DFT results

We ran HSE on a P dopant on an Al site (P_{Al}) in ordered Sc0.125Al0.875N (Cm, no. 8) (ordered alloy, Wyckoff position 2a, coordinated by 4 N at an average distance of 1.91 Å, chemical potentials referenced to the elemental phases) (remark: not checked against measurements) and found that its E_form (EF at midgap) is 2.93 eV, its favored charge state for the Fermi level at the gap center is 2 e, its E_f(q = +2, EF = E_VBM) is -2.44 eV, its E_f(q = 0, EF = E_VBM) is 5.03 eV, its E_f(q = -1, EF = E_VBM) is 9.44 eV and its E_f(q = -2, EF = E_VBM) is 13.86 eV.
We ran HSE on N-decorated O vacancy near the interface of amorphous SiO2 on amorphous InGaZnO4 (interface model 2) (at a depth of 1.3 Å in amorphous InGaZnO4 from interface 2) (remark: one site in one model; shallow levels aren't counted; the passivant doesn't stay bonded at the defect; includes a wider rearrangement of the stack) and found that its stable charge state at the a-InGaZnO4 VBM is 4 e and its most stable charge state when EF lies at the CBM of a-InGaZnO4 is -1 e.
When a free-standing (-111) film of 2 cation layers cut from monoclinic (P21/c) Hf0.5Zr0.5O2 (Hf and Zr in alternate planes, with 4 × (O replaced by 2 F) on each face per 44 Å² cell) is calculated with r2SCAN+rVV10 (remark: not checked against measurements; it may have no barrier to the lower form; only metastable), the mean bond length of F bound to 4 cations (inside the film) is 2.41 Å and the mean Bader charge of F bound to 4 cations (inside the film) is -0.80 e.
We ran r²SCAN on an O atom (bonded to 1 In and 2 Ga; to 1 In, 2 Ga and 1 Zn without the defect; 3.03 Å from the defect) at an O vacancy (charge 0; the missing O was bonded to 2 In and 1 Ga; nearest metals Ga at 1.6 Å, In at 1.7 Å, In at 2.5 Å, In at 3.5 Å and In at 3.5 Å) in non-crystalline InGaZnO4 formed by cooling at 270 kelvin per picosecond (remark: such values missed their lab check; a learned potential made the glass) and found that its ¹⁷O QCC (C_Q) is 2.94 MHz and its electric field gradient asymmetry parameter is 0.21.
When arsenic-doped Si3Ge (P-4m2) containing 1.9×10²⁰ cm⁻³ of substitutional As_Ge (1.56% of that sublattice) (ordered-alloy model without spin-orbit coupling, periodic arrangement of neutral dopant atoms, undoped bulk r2SCAN cell dimensions) is calculated with TASK on r2SCAN geometries (remark: the same calculation in HSE06 missed its lab check; the sampled k-points may miss some valleys), the EF − EV is 0.986 eV, the m*_opt (electrons) is 0.448 m_0 and the bare plasma frequency ωp is 0.761 eV.
When the reaction Al(C2H5)(Cp)* → Al(Cp)* + C2H5* on Al-terminated RuAl(100) is calculated with rev-vdW-DF2 (remark: this method missed its lab check), the energy barrier for the surface reaction from the adsorbed initial state is 0.67 eV.
When RuCp2 adsorbed on amorphous Si3N4 with 4.3 NH2 and 4.3 NH per nm² (adsorbed as the whole molecule, 0.86 per square nanometre) is calculated with RPA@PBEsol//r2SCAN+rVV10 (remark: not checked against measurements; one small patch, and a learned potential made the glass; the surface is metastable, as it has a lower form), the adsorption energy, defined as E(adsorbate/surface) − E(surface) − E(free adsorbate) is -0.57 eV.
We ran r²SCAN on W substituted at the Nb position in non-crystalline NbN (site-averaged) (remark: not checked against measurements; a learned potential made the glass; sites were chosen for an easy hop of the host's atom) and found that its Eb(solute–V_Nb), neighbouring pair, positive for attraction is -0.08 eV.
We ran r2SCAN+rVV10 on Pt_6 cluster adsorbed on Ag(111) (energetically preferred 3D or upright adsorption geometry) and found that its minimum Pt–Pt distance within the cluster is 2.56 Å, its shortest bond length to surface Ag is 2.60 Å, its cluster charge by Bader (QTAIM) partitioning is -0.97 e, its Σm_Hirshfeld over the cluster atoms (spin only) is 1.8 μB and its cluster adhesion energy referenced to the unrelaxed gas-phase cluster in its supported shape (positive means bound) is 9.94 eV.
When a phosphorus–indium divacancy (V_{P}–V_{In}) in zincblende indium phosphide (charge -1, spin 1/2, about C3v symmetry, nucleus: P with 3 In at 2.51 to 2.53 Å, 4.83 Å from the atom with the most spin, mean of 3 alike) is calculated with HSE (remark: this charge is never the stable one; the isotropic part lacks core polarization), the ³¹P Fermi contact hyperfine constant is 2.33 MHz and the ³¹P anisotropic hyperfine coupling constant b (A∥ = a + 2b) is 0.76 MHz.
We ran HSE on interstitial F in amorphous In-Ga oxide (In:Ga = 1:2) (at a site where it rests at charge -1 as a fluoride ion, with F bonded to In at 2.11 Å, Ga at 2.12 Å, In at 2.46 Å, Fermi level at the conduction band minimum, against ½F2) (remark: a learned potential made the glass; not checked against measurements; one site in one model) and found that its formation energy at charge -1 is -3.20 eV.
When gaseous C4H6F (SMILES F[C]1CCC1) is calculated with ωB97M-V//ωB97X-D3(BJ) (remark: not checked against measurements), the adiabatic ionization energy (AIE) is 6.98 eV.
We ran CCSD(T)//PBE0-D3(BJ) on the gas-phase reaction ZnCl(iPr-amd) → ZnCl + iPr-amd (iPr-amd: N,N'-diisopropylacetamidinato) (remark: not checked against measurements) and found that its bond dissociation enthalpy (BDE) at 298 K is 397.8 kJ mol⁻¹.
When the electron-attachment-induced fragmentation of vapor-phase MoCl3 into MoCl2⁻ and neutral Cl is calculated with PBE0-D3(BJ)//ωB97X-D3(BJ) (remark: not checked against measurements), the Eth (thermochemical, 0 K) is 1.57 eV.
We ran r2SCAN on r2SCAN+rVV10 geometries on the reaction Si-CH3 + HBr → Si-Br + CH4 of one molecule with one Si-CH3 bond in amorphous SiCN:H with a hydrogen content of 39 at.% (simulation cell Si36N22C28H54) (one bond chosen for a low TS, 1.88 Å long, coordination 1 N + 3 C at the attacked Si and 3 H + 1 Si at the leaving C, angles to the bond at that C 106°, 112°, 116°) (remark: barely checked against measurements; the glass is a bond-switching model; probably about 0.2 eV too low, to judge by coupled cluster on molecules) and found that its energy of the transition state with respect to the separated reactants (free molecule and glass) is 0.95 eV and its reaction barrier measured from the molecule's most stable state beside the bond is 0.54 eV.
When a Ga dopant on a Ge site (Ga_{Ge}) in zincblende Ge0.5Si0.5 (modeled as ordered, q = -1 defects at 1E20/cm³, no phonon scattering by electrons or holes) is calculated with PBEsol (partly with r2SCAN force constants) + T-matrix and Boltzmann transport (remark: the same calculation in r2SCAN missed its lab check on dopants that give free carriers; the real, disordered material conducts heat much less well), the lattice thermal conductivity at 300 K with defect scattering from the mass difference only is 109 W/mK and the lattice thermal conductivity κL at 300 K including only the force-constant perturbation of the defect is 97.3 W/mK.
We ran transition-state theory on optB88-vdW//r2SCAN+rVV10 on MoCl5 adsorbed on a full inhibitor layer of ethanethiol (bound by EtSH → C2H5S* + ½ H2; 5.9 per nm²) on clean (110) surface of molybdenum (1.54 nm² slab cell, gas phase at 10 Pa) (remark: not checked against measurements; each molecule is taken to wait as the bound ion; the adsorbed precursor is ionized, so this holds only at about one per cell; with estimated vibrations) and found that its log10 of the equilibrium fractional coverage of the molecular (non-dissociated) precursor state at 400 °C, ignoring its reactions is 0.0.
When a surface Ta atom (bonded to 5 N, and to F of the adsorbate; 0.5 Å below the adsorbate-free surface's top heavy atom; one of 2 alike) beside reacted CF4 (split into CF2 (on Ta) and 2 × F (on Ta)) on uncovered, distorted (100) face of TaN in its cubic phase (areal coverage of 0.65 per square nanometer) is calculated with r2SCAN ΔSCF on r2SCAN+rVV10 geometries (remark: its lab check passed, but had no case like this; the thin slab distorts; the surface is metastable, as it has a lower form; the slab is probably too thin, so it may be 0.4 eV off; its calibration, in a metal, may not carry over; other products may be lower), the Fermi-referenced Ta 4f7/2 XPS binding energy calibrated to a single measured peak is 24.37 eV.
We ran r2SCAN on HSE06 geometries on an O dopant on a C site (O_{C}) in 3C-silicon carbide (3C polytype, charge +1, spin 1/2, about Td symmetry, nucleus: Si with 4 C at 1.88 to 1.92 Å, 2.99 Å from the atom with the most spin, mean of 12 alike) (remark: the cell is far too small for this state) and found that its Voronoi spin population of the atom is 0.009 electrons.
We ran CCSD(T)//ωB97X-D3(BJ) on the electron-attachment-induced fragmentation of vapor-phase WF3Cl2 into WF3Cl⁻ and neutral Cl (remark: not checked against measurements) and found that its Eth (thermochemical, 0 K) is 0.88 eV.
When an O atom (bonded to 1 In and 2 Ga at 1.83 to 2.18 Å) in amorphous In-Ga-O with In:Ga = 1:5 (no defects, quench #2) is calculated with HSE06 on r2SCAN geometries (remark: such values missed their lab check; a learned potential made the glass), the ¹⁷O QCC (C_Q) is 6.28 MHz.
When a free-standing wire, 0.56 nm across and running along [10-10], of cobalt (Co) (P63/mmc, no. 194) (10 atoms per unit cell) is calculated with GGA-PBEsol (remark: not checked against measurements), the excess energy with respect to bulk at 0 K is 1.446 eV atom⁻¹ and the energy relative to bulk, normalised to the nominal surface area (T = 0 K) is 3.12 J/m2.
We ran RPBE-D3//r2SCAN+rVV10 on aniline adsorbed on aminated monoclinic HfO2(001), with 3.8 bridging NH2 and 3.8 bridging OH per nm² (adsorbed as the whole molecule, 0.95 per square nanometre) (remark: not checked against measurements; the surface is metastable, as it has a lower form) and found that its adsorption energy, defined as E(adsorbate/surface) − E(surface) − E(free adsorbate) is -0.88 eV.
When the Si vacancy (V_{Si}) in hafnium silicate (HfSiO4) (I41/amd, no. 141) (spin-polarized, total moment 1 μB at charge state -1 and 2 μB at charge state -2, not the lowest-energy structure but a metastable one at charge state -2) is calculated with HSE (remark: one charge is never the lowest (negative U); a lower electronic state was found; such values missed their lab check), the emission linewidth at 0 K for hole capture by the -2 charge state is 0.53 eV.
When the reaction Si-H* + MoO2Cl2 → Si-Cl* + MoHO2Cl at a full inhibitor layer of butylphosphonic acid (bound by BuPO3H2 + H* → PC4H10O3* + H2; 5.1 per nm²) on Si(100)-(2×1), with one H on each dimer atom (1.18 nm² cell, gas at 10 Pa) is calculated with transition-state theory on rev-vdW-DF2//r2SCAN+rVV10 (remark: not checked against measurements; a higher saddle may lie on the way; from a constrained structure, not a true saddle; the true top may be higher; with estimated vibrations), the log10 of net reaction events per site per second at 250 °C, disregarding competing reactions is -25.6, the log10 of net reaction events per site per second at 400 °C, disregarding competing reactions is -19.9 and the log10 of net reaction events per site per second at 550 °C, disregarding competing reactions is -16.3.
When Al_Hf defect in a free-standing 1T-HfS2 monolayer is calculated with dielectric-dependent range-separated hybrid r2SCAN (remark: the defect holds the carrier little better than the perfect sheet does; such values missed their lab check), the transition level ε(2+/+) measured from the VBM is 0.04 eV, the transition level ε(2+/+) measured down from the CBM is 3.02 eV and the ε(+2/+1) − E_vac is -7.46 eV.
We ran r²SCAN on a Ga atom (neighbours O at 1.81, 1.83, 1.86 and 1.98 Å; nearest metal Zn at 2.98 Å; 2.7 Å from the defect) at interstitial H (charge +1; as a hydroxyl; nearest metals Zn at 2.4 Å, Zn at 2.4 Å, Zn at 2.5 Å, Ga at 2.6 Å and Ga at 2.7 Å) in amorphous Ga-Zn-O with Ga:Zn = 1:1 (remark: not checked against measurements; a learned potential made the glass; includes a lasting rearrangement of the glass; without the cell's charged background, about 0.2 eV higher per unit of positive charge; with the core hole its sign may differ) and found that its Ga 1s binding energy shift without final-state effects, relative to the Ga average in the defect-free film is 0.17 eV and its initial-state contribution to the Ga 1s binding energy shift, referenced to the same atom with no defect present is 0.36 eV.
When a two-atom system of uncharged Rb and Nb in free space (lowest state found, impact parameter b = 0, vs. Ecm) is calculated with scalar-relativistic PBE0 (remark: not checked against measurements), the closest-approach distance at 1000 eV is 0.642 Å and the closest-approach distance at 3000 eV is 0.4611 Å.
When the electron-induced ion-pair dissociation of gaseous Rh(CO)(N2) into CO⁺ and Rh(N2)⁻ is calculated with B2GP-PLYP-D3(BJ)//ωB97X-D3(BJ) (remark: not checked against measurements), the Eth (thermochemical, 0 K) is 15.08 eV.
When gaseous RuH3⁻ (singlet, anion of: ruthenium trihydride) is calculated with ωB97M-V//ωB97X-D3(BJ) (remark: a ground state's spin is unsure), the singlet–triplet electronic energy gap (ET − ES) is 0.10 eV and the electronic energy of the S = 2 state with respect to the S = 0 state is 0.57 eV.
When the gas-phase dissociative electron attachment e⁻ + PbO2 → PbO⁻ + O is calculated with r2SCAN-D4//ωB97X-D3(BJ) (remark: not checked against measurements), the Eth (thermochemical, 0 K) is 0.99 eV.
We ran LAK with a full core hole on r2SCAN geometries on an O atom (neighbours In at 2.12 Å (which has 6 O), In at 2.15 Å (5 O), In at 2.27 Å (6 O), In at 2.29 Å (6 O)) in amorphous In-Ga-Zn oxide (In:Ga:Zn = 5:1:3) (defect-free, quenched sample 4, 1 eV broadening, energy scale calibrated to ZnO's measured peak) (remark: not checked against measurements; a learned potential made the glass) and found that its O K-edge σ_abs at peak 1 of 3 is 1.06 Mb, its O K-edge XAS intensity at the top of peak 2 of 3 (as a cross section) is 0.74 Mb and its photoabsorption cross-section σ at the 3rd of 3 O K-edge peaks is 0.75 Mb.